Calculated properties

Formula	Space group	Method	Remark	ΔH_mix relative to K2AgAs (Cmcm) and K2AgP (Cmcm) [meV/atom]
Ag2 As1 K4 P1	Amm2	PBE+D3(BJ)	doubtful: it includes the strain energy of another functional's geometry	1.011